wurtzite indium arsenide, Sn_In defect by r2SCAN+rVV10 with HSE06 band edges -> transition level above valence band (+1/0) 0.46 eV, transition level below conduction band (+1/0) 0.00 eV